Simulation summary

## gas-phase dissociation Ta(O)H(OiPr)2 → TaO(OiPr)2 + H
ωB97M-V//ωB97X-D3(BJ) results
remark: not checked against measurements
bond dissociation energy at 0 K: 3.51 eV

## sphalerite (ZnS), Cu-on-Zn substitution, lowest-energy configuration for each charge state
DFT (r2SCAN) results
remark: not checked against measurements
relaxation volume (charge -1, Fermi level at the valence band top): -5.1 Å³
relaxation volume (charge -1, Fermi level at the conduction band bottom): -14.5 Å³
slope of the formation energy with tensile biaxial strain in the (001) plane (charge -1, Fermi level at the valence band top): 20 meV/%
slope of the formation energy with tensile strain under uniaxial stress along [110] (charge -1, Fermi level at the valence band top): 10 meV/%

## isolated Cr⁰–Y⁰ atom pair, lowest-energy state found, zero impact parameter, as a function of c.m. collision energy
scalar-relativistic MP2 results
remark: not checked against measurements
distance of closest approach (at 1 eV): 2.158 Å
distance of closest approach (at 100 eV): 1.015 Å
distance of closest approach (at 300 eV): 0.802 Å
distance of closest approach (at 1000 eV): 0.578 Å
distance of closest approach (at 3000 eV): 0.3987 Å

## dipolar dissociation (DD) channel e⁻ + IrF5 → F⁻ + [IrF4]⁺ + e⁻ (gas phase)
CCSD(T)//ωB97X-D3(BJ) results
remark: not checked against measurements; a ground state's spin is unsure
thermochemical threshold energy at 0 K: 10.65 eV